Within r²SCAN, Sn3NbS5Se3 (Cm) (pressure: 2 GPa) is found to have an a-axis length of 12.72 Å, a b-axis length of 7.464 Å, a lattice constant c of 7.309 Å, a crystallographic density Dx of 4.951 g cm⁻³, an avg. NN distance rNN of 2.537 Å and a shortest Nb–neighbor distance in the first coordination shell of 2.428 Å. Within r²SCAN, ZrVW (Imma) is found to have an a-axis length of 5.281 Å, a b-axis length of 5.326 Å, a lattice constant c of 7.459 Å, a crystallographic density Dx of 10.32 g cm⁻³, an avg. NN distance rNN of 2.793 Å and a shortest V–neighbor distance in the first coordination shell of 2.644 Å.